- α-cristobalite SiO2(101) with 4.9 single silanols per nm², band of the Si-O stretch of OH bonded to Si (mixed with the motion of the slab's own bonds; bend of OH bonded to Si; the higher in wavenumber of 2 such; 6 modes per cell) at the reacting site after the step Hf-O-H* + HfCl4 → Hf-O-HfCl3* + HCl (earlier: HfCl4 binds at O-H and loses Cl as HCl, then H2O replaces the grafted group's Cl with OH, releasing HCl (three times)), 1.6 nm² cell: r2SCAN+rVV10 (remark: such values missed their lab check in r2SCAN+rVV10; the product may have lower forms) minimum harmonic wavenumber among the band's modes 951 cm-1, harmonic wavenumber of the highest mode in the band 997 cm-1
- W2N in I41/amd: RPBE on rescaled r2SCAN geometries bulk N(E_F) 0.553 states/(eV atom)
- adsorbate-free Si(111) (2×2) surface with adatoms and rest atoms, surface Si atom (bonded to 3 Si, and to B of the adsorbate; 1.2 Å below the adsorbate-free surface's top heavy atom) beside reacted BCl3 (split into BCl2 (on Si) and Cl (on Si)), θ = 0.65 nm⁻²: PBEsol ΔSCF on r2SCAN+rVV10 geometries (remark: its lab check passed, but had no case like this; the real surface's full reconstruction is left out; other products may be lower) Si 2p3/2 core ionization energy (relative to the vacuum level of the surface with no adsorbate, calibrated using one experimental peak) 104.09 eV, Si 2p3/2 chemical shift referenced to the substrate's own Si 2p3/2 line -0.14 eV
- CoCp2 adsorbed on bare Ta(110), 0.81 intact molecules per nm²: rev-vdW-DF2 (remark: partly dissociated, with a bond stretched by over 18%; at best metastable, as a reacted form is lower in r2SCAN+rVV10) shortest adsorbate–surface Co–Ta distance 2.40 angstrom
- the gas-phase dissociation SnMe3(OSiH3) → SnMe2(OSiH3) + CH3: CCSD(T)//ωB97X-D3(BJ) (remark: not checked against measurements) D_0 2.99 eV
- ZrO₂ (T phase, P42/nmc symmetry), coherent with the (101) plane of the polar phase at +1% biaxial strain, in its own most stable orientation: r2SCAN+rVV10 mean in-plane stress (tensile positive) 2.2 GPa
- Mo(110), with half a layer of O in threefold hollows (2×1), gain peak (mostly the wag of NH2 bonded to Mo and N) in the infrared difference spectrum (after less before, reacting groups only, field normal to the surface, 20 cm-1 line width) of the step N2H4 → NHNH2* + H* (N2H4 dissociates at a bond to H), 1.1 nm² cell: r2SCAN+rVV10 (remark: not checked against measurements; the product may have lower forms) IR intensity gain per cell, expressed as a single line of equal peak height 19 km/mol
- gas-phase ion-pair formation e⁻ + SnCl3(NMe2) → SnCl3⁻ + NMe2⁺ (rearranged) + e⁻: r2SCAN-D4//ωB97X-D3(BJ) (remark: not checked against measurements) thermochemical onset at 0 K 4.19 eV
- free-standing (-111) slab of monoclinic (P21/c) ZrO₂ with 6 cation layers, with 2 H2O taken up on each face, doped with 1 Ti for Zr per 44 Å² cell, dopants in the second cation layer: PBEsol on r2SCAN+rVV10 geometries (remark: the same calculation in r2SCAN+rVV10 missed its lab check) segregation energy relative to the slab center (negative = favorable) -0.010 eV per Ti
- a single Hf adatom at a close-packed step of Pt(100): RPBE (remark: the same calculation in r2SCAN+rVV10 missed its lab check on metal adatoms; the adatom is metastable, as it's lower once it enters or rearranges the surface) E_ads at the step foot (vs. free atom, negative = bound) -8.822 eV
- amorphous Ga-Zn oxide (Ga:Zn = 1:5), Zn atom (neighbours O at 1.93, 1.95 and 2.03 Å; H at 1.64 Å; nearest metal Zn at 2.58 Å; 1.64 Å from the defect) at interstitial H (charge -1; as H on metal; nearest metals Zn at 1.6 Å, Zn at 1.7 Å, Zn at 3.1 Å, Zn at 3.5 Å and Ga at 3.5 Å): DFT-r2SCAN (remark: such values missed their lab check; a learned potential made the glass; usually not the lowest form at this charge; includes a lasting rearrangement of the glass; the sign means little, as η is near 1) ⁶⁷Zn NQCC (C_Q) 17.8 MHz, asymmetry η_Q of the quadrupole coupling tensor 0.86
- HCl* → Cl* + H* on Si-terminated NbSi₂(10-12) with 5.2 Cl/nm² preadsorbed, slab area 1.53 × 10⁻¹⁴ cm² per cell: RPBE//rev-vdW-DF2 (remark: not checked against measurements) surface reaction energy ΔE, each adsorbate in its own cell -1.02 eV
- amorphous indium zinc oxide with an atomic In:Zn ratio of 2:1, O atom (neighbours In at 2.06 Å (which has 5 O), In at 2.09 Å (5 O), In at 2.13 Å (5 O)), pristine, quenched model 8, 1 eV broadening, energies calibrated against the measured ZnO peak: r2SCAN with half a core hole (remark: such values missed their lab check; a learned potential made the glass) O K-edge absorption onset at a cross section of 0.25 Mb 531.40 eV, center of gravity of the O K-edge absorption from 528 to 548 eV 538.09 eV, location of the 1st of 2 maxima in the O K-edge absorption cross-section 533.3 eV, position of the 2nd of 2 oxygen K-edge absorption peaks 536.4 eV
- cubic yttrium(III) oxide in Ia-3, defect pair of a Hf substitutional on Y and a Ge substitutional on Y, charge -1, spin 1/2, on the Y site with 6 O at a mean 2.28 Å and the Y site with 6 O at a mean 2.28 Å, about C1 symmetry, nucleus: Ge with 2 O at 1.91 to 1.95 Å, part of the defect and with the most spin: PBEsol on HSE06 geometries (remark: the isotropic part lacks core polarization) isotropic hyperfine coupling A_iso of the ⁷³Ge nucleus -57.0 MHz, ⁷³Ge anisotropic hf coupling A_aniso (A∥ = A_iso + 2A_aniso) -26.3 MHz
- normal spinel magnesium aluminum oxide, Rh substitutional on Mg, at the chemical-potential limit giving the lowest formation energy, Δμ(Rh) = 0 eV, Δμ(Mg) = -4.68 eV (elemental references): r2SCAN with HSE06 band edges (remark: not checked against measurements) formation energy at the VBM for charge state +2 -1.85 eV, formation energy at the VBM for charge state +1 -0.24 eV, formation energy at the VBM for charge state 0 2.25 eV, formation energy at the VBM for charge state -1 7.73 eV, formation energy at the VBM for charge state -2 14.53 eV, formation energy (E_F = E_g/2) 2.25 eV
- cubic Al₄Sb₃As in P-43m, F substitutional on As, alloy with an ordered atomic arrangement: r2SCAN+rVV10 (remark: may be far off, from a poor partition) net atomic charge of F from Bader analysis, defect charge state +2 -0.98 e, net atomic charge of F from Bader analysis, defect charge state 0 -1.01 e, net atomic charge of F from Bader analysis, defect charge state -2 -1.01 e
- (0001) surface of β-Si₃N₄ bearing 6.0 NH₂ and 6.0 NH per square nanometer, band of the Mo-N stretch of N bonded to Mo and Si (mixed with the Si-N stretch of N bonded to Mo and Si; twist of NH2 bonded to two Si; one mode per cell) at the reacting site before the step N-MoF5* + NH3 → N-MoF4(NH2)* + HF (earlier: MoF6 binds at N-H and loses F as HF; one surface proton had also moved), computational cell 1.5 nm² in area: rev-vdW-DF2 (remark: such values missed their lab check in r2SCAN+rVV10) ω_harm 1069 cm-1
- ferroelectric LiNbO3 in R3c, H on O's site: DFT-HSE06 (remark: the host's gap is unsure; this method missed its lab check) trap depth E_c − E_t (+/0) 0.75 eV
- Ru substituting for Al at the Σ5 (310)[001] symmetric tilt grain boundary in L12 Al₃Sc, solute concentration per unit boundary area: 0.95 nm⁻²: RPBE (remark: not checked against measurements) segregation energy at the most favourable site relative to the corresponding bulk Al₃Sc site, negative if bound -1.41 eV
- amorphous In-Zn oxide (In:Zn = 1:5), O atom (bonded to 1 In and 2 Zn; to 1 In and 3 Zn without the defect; 3.09 Å from the defect) at an O vacancy (charge 0; the missing O was bonded to 1 In and 3 Zn; nearest metals Zn at 1.7 Å, Zn at 1.7 Å, Zn at 1.7 Å, In at 2.5 Å and In at 3.4 Å): DFT-r2SCAN (remark: not checked against measurements; a learned potential made the glass; with the core hole its sign may differ) O 1s BE shift (initial state only) vs. mean O BE of the defect-free film -0.08 eV, O 1s binding energy shift in the initial-state approximation, relative to the same atom without the defect -0.22 eV
- MgZnSe2 in P-4m2, Cd on Zn's site, an ordered alloy: DFT-HSE06 r_min(Cd–Se), charge state q = 0 2.61 angstrom, off-center displacement of Cd (charge state 0) 0.01 angstrom
- fluorine interstitial at the coincident-site interface joining RuAl(110) to the N-terminated TiN(111) face, most stable interstitial site that displaces no host atom, one solute atom per 1.64 nm², matched at 13:21 surface cells, rotated by 11.3°, TiN strained by 1.7% and -1.2%: DFT-r2SCAN (remark: not checked against measurements; an idealized interface, with no sites tried inside the TiN; a lower, rearranged form isn't counted) energy of the segregated solute minus that of the solute at an interstitial site in bulk RuAl -1.70 eV
- an extra Ag atom in hydrogenated amorphous carbon (a-C:H) with 36% H, mean over cells' lowest sites: PBEsol on r2SCAN geometries (remark: not checked against measurements; the glass is a bond-switching model; charge or spin leaves the guest in some cells; an electronic state is unsure) trap level E_t − E_v (+/0) 1.19 eV, trap level E_t − E_v (0/-) 1.76 eV
- the reaction HfCp2Cl2* + H* → HfCp2Cl* + HCl* on Si-terminated HfSi(210) (axes b < c < a): rev-vdW-DF2 (remark: this method missed its lab check; freeing the products takes more than this barrier; no saddle, and the path may rise further; a reactant or product has no intact minimum) energy of the highest point on the proposed path relative to the reactants adsorbed separately 1.60 eV